Calculated properties

Calculations on Au at an interstitial site in rutile germanium oxide (space group P42/mnm) with r²SCAN yield a nearest-neighbour distance dNN of Au (neighbour: O), charge +5 of 1.91 Å, a nearest-neighbour distance dNN of Au (neighbour: O), charge +4 of 1.91 Å, a nearest-neighbour distance dNN of Au (neighbour: O), charge +3 of 1.89 Å, a nearest-neighbour distance dNN of Au (neighbour: O), charge +2 of 1.94 Å and a nearest-neighbour distance dNN of Au (neighbour: O), charge +1 of 2.02 Å.